WC run on FeNi (Pm-3m) (remark: doubtful: it includes the strain energy of another functional's geometry) finished: energy of mixing from Fe and Ni in the Im-3m structure = 53.34 meV/atom